Computed values

formula, space group, system, theory, result
V2Nb3Ta2C7, R3m, -, DFT (PBEsol), D(E) averaged from about 0.4 eV below to about 0.4 eV above EF 0.411 states/eV per atom; shear modulus (VRH average) 213.9 GPa; Young's modulus (Voigt–Reuss–Hill average) 525.9 GPa; elastic stiffness coefficient c11 599.0 GPa; elastic stiffness coefficient c12 163.4 GPa; elastic stiffness coefficient c13 211.4 GPa
NbV5CoRh, Pmm2, -, DFT (PBEsol), D(E) averaged from about 0.4 eV below to about 0.4 eV above EF 1.045 states/eV per atom; shear modulus (VRH average) 106.3 GPa; Young's modulus (Voigt–Reuss–Hill average) 275.6 GPa; largest normal-mode wavenumber at the simulation cell's Brillouin-zone center 353.7 1/cm; mixing energy relative to Nb6CoRh and V6CoRh in the Pm-3 structure 34.29 meV atom⁻¹; Poisson's ratio νH in the Hill approximation 0.297
fluorite-type AuIn2, -, "substitutional titanium on the indium site (Ti_{In}), 6.25% Ti", DFT (r2SCAN), D(E) averaged from about 0.4 eV below to about 0.4 eV above EF 0.388 states/eV per atom
TiAl5, C2/m, "Ga substituting for Al (site 1 of 3), 1 in 30", DFT (r2SCAN), D(E) averaged from about 0.4 eV below to about 0.4 eV above EF 0.584 states/eV per atom
PdSi2P3, Imm2, -, DFT (PBEsol), D(E) averaged from about 0.4 eV below to about 0.4 eV above EF 0.154 states/eV per atom
MoMnGaC, P63mc, "neutral Mo vacancy, 32-atom cell", DFT (r2SCAN), D(E) averaged from about 0.4 eV below to about 0.4 eV above EF 0.400 states/eV per atom; spin polarisation in the vicinity of the Fermi level -28.46 %; total magnetic moment per cell 18.16 μ_B; maximum site-projected spin moment 2.689 μ_B
W2Ir3Zn, P4/mmm, "neutral N interstitial, 24-atom cell", optPBE-vdW, D(E) averaged from about 0.4 eV below to about 0.4 eV above EF 0.466 states/eV per atom
Ca3Pd2, R-3, "neutral Pd-on-Ca antisite (10-fold site), 30-atom cell", DFT (r2SCAN), D(E) averaged from about 0.4 eV below to about 0.4 eV above EF 0.410 states/eV per atom